Simulation summary

| compound | symmetry | case | functional | result |
|---|---|---|---|---|
| Sc2Hf5ZrN8 | I4/mmm | -3% biaxial strain parallel to (110), zero out-of-plane strain | MACE-MPA-0 (machine-learned potential) | strain energy per atom 47.84 meV/atom; average in-plane stress (tensile positive) -24.20 GPa |
| TiVPt2Se8 | P2/m | in the unit cell of ZrVPt2Se8 | rVV10 | density of states N(E) averaged over approximately EF ± 0.4 eV 0.534 states/eV per atom; spin polarisation near the Fermi level 33.62 %; largest atomic spin magnetic moment 1.350 Bohr magnetons |
| Mg2Pt9Ru | P4/mmm | - | HISS | density of states N(E) averaged over approximately EF ± 0.4 eV 0.531 states/eV per atom |
| Y6Ga2N | Fm-3m | - | HSE | B0 65 GPa |
| cobalt tribromide | C2/m | - | r²SCAN | calculated direct band gap 1.147 eV |
| Sc3HfN4 | Cmmm | - | r²SCAN | E_form -2.24 eV atom⁻¹ |
| V4TaIr5 | P4/mmm | in the unit cell of V4CrIr5 | r²SCAN | calculated bandgap energy 0.00 eV |
| potassium antimony hexafluoride | Fm-3m | +1.5% [001] uniaxial strain, lateral dimensions fixed | r²SCAN | strain energy per atom 0.211 meV/atom; uniaxial tensile stress (negative in compression) 0.621 GPa |